Crystal, Symmetry, Theory, Formation energy [eV/atom]
AlScHf, #194, LDA, -0.24
Al6N4PAs, #156, PBEsol, -0.86